DFT results

Task: estimate the DFT (PBEsol) result for WAg2Ni in P4/mmm (remark: doubtful: the cell is unstable against strain in DFT).
Answer: C11 235.9 GPa, C12 259.8 GPa, C13 119.3 GPa, C33 251.4 GPa and C44 50.61 GPa

Task: estimate the PET-OMat-S (machine-learned potential) result for ZnHg2Cu3 in P-3m1.
Answer: C11 139.1 GPa, C12 88.50 GPa, C13 73.67 GPa, C33 149.9 GPa and C44 6.97 GPa

Q: What does PET-OMat-S (machine-learned potential) give for cubic Mn<sub>2</sub>FePb in F-43m (remark: not the ground state)?
A: The C11 is 16.86 GPa, the C12 is 49.19 GPa and the C44 is 29.68 GPa.

Q: What does rVV10 give for rhombohedral Tl<sub>2</sub>ZrBr<sub>6</sub> in R-3 (remark: doubtful: the cell is unstable against strain in DFT)?
A: The C11 is 23.01 GPa, the C12 is 18.23 GPa, the C13 is 16.53 GPa, the C33 is 33.49 GPa and the C44 is 1.71 GPa.